DFT results

Formula, Symmetry, Functional, Highest zone-center phonon frequency of the computed cell [1/cm]
ordered YSe₀.₅S₀.₅, "R3m, No. 160", PET-OMat-S (machine-learned potential), 305.5
ZrMoWO₈, "P3m1, No. 156", r²SCAN+D3(BJ), 1042